ZrTi2GeO8 (Cm), at 2.5 GPa by r²SCAN => electron effective mass 1.17 electron masses
BaSr2AlO4F (I4/mcm, tetragonal), -2.4% biaxial strain in the (110) plane by HSE06 => calculated smallest direct gap 6.206 eV, hole mass (harmonic mean over directions) 1.691 m_e, energy relative to the unstrained cell 11.42 meV/atom, mean in-plane stress, positive in tension -5.339 GPa
TiNi3Ge2 (P63/mmc, hexagonal), -0.8% uniaxial strain along [0001] by TM => density of states within about 0.4 eV of the Fermi level 0.703 states/eV per atom
B8AsP3Sb4 (C2, monoclinic) by PET-OMAD-S (machine-learned potential) => volume 14.6 Å³ per atom